formula, symmetry, system, theory, remark, substitutional energy [eV]
monoclinic RbICl6, "C2/m, #12", "Br substituting for Cl (Br_Cl) (site 1 of 2), 1 in 24", PBEsol+D3, doubtful: it includes the strain energy of another functional's geometry, 0.17
monoclinic AuInTe2, "P21, #4", "Se substituting for Te (Se_Te) (4-fold site), 1 in 16", HSE06, doubtful: it includes the strain energy of another functional's geometry, -0.17